- monoclinic HfO$_2$(001) (aminated, bridging NH$_2$: 3.8 nm⁻², bridging OH: 3.8 nm⁻²), reaction MoCl5 → MoCl4* + Cl*, simulation cell cross-section 1.06 nm²: rev-vdW-DF2//r²SCAN+rVV10 (remark: r2SCAN+rVV10 missed its lab check on barriers; a higher saddle may lie on the way; an unconfirmed saddle; the saddle may be that of another motion; the slab has a lower form) saddle-point energy relative to the isolated reactants -1.44 eV
- clean Cu(111) surface, reaction Ru(tmm)(CO)3 → Ru(tmm)(CO)2* + CO* (Ru(tmm)(CO)3 = tricarbonyl(trimethylenemethane)ruthenium) at a full inhibitor layer of (dimethylamino)dimethyl(octyl)silane (bound by SiMe2(nOct)(NMe2) → SiC12H28N* + ½ H2; 1.3 per nm²), simulation cell cross-section 1.48 nm²: r²SCAN+rVV10 (remark: not checked against measurements; the inhibitors move aside, over an unknown barrier; the top may be a constrained point on the way into the layer) saddle-point energy relative to the isolated reactants 0.33 eV, E$_{TS}$(inhibited) − E$_{TS}$(uninhibited), each at its best site 0.95 eV